mono-H-terminated Ge(111), one H per top-layer Ge, etch step (*Ge)3Ge(OCH3) + HCl(g) → (*Ge)2GeCl(OCH3) + *GeH (HCl breaking the Ge-Ge back bond), A = 1.25 nm² per surface cell / transition-state theory on ωB97M-V//r2SCAN+rVV10 (remark: r2SCAN+rVV10 missed its lab check on barriers) / log10 of the rate per vacant site in s⁻¹ for barrier crossing from the gas phase, 1 Torr and 25 °C: -26.4 / log10 of the rate per vacant site in s⁻¹ for barrier crossing from the gas phase, 1 Torr and 250 °C: -13.8 / log10 of the rate per vacant site in s⁻¹ for barrier crossing from the gas phase, 1 Torr and 600 °C: -6.9 / log10 of the rate constant (s⁻¹) from the adsorbed state at 25 °C: -22.8 / log10 of the rate constant (s⁻¹) from the adsorbed state at 250 °C: -7.6 / log10 of the rate constant (s⁻¹) from the adsorbed state at 600 °C: 0.5